Computed values

* C12H10CrO3S (P2_1, #4): r2SCAN+rVV10 ⟨q_Bader⟩(Cr) 1.18 e, ⟨q_Bader⟩(H) 0.07 e, ⟨q_Bader⟩(C) 0.15 e, ⟨q_Bader⟩(O) -1.24 e, ⟨q_Bader⟩(S) -0.02 e
* Cr2Ni3Rh3 (Pmmm, #47): r²SCAN ⟨q_Bader⟩(Cr) 0.94 e, ⟨q_Bader⟩(Ni) -0.10 e, ⟨q_Bader⟩(Rh) -0.53 e